DFT results

compound	symmetry	case	functional	calculated energy gap [eV]
(110) TiFeIrGa surface	No. 216	4.2 Å film	vdW-DF2	0.00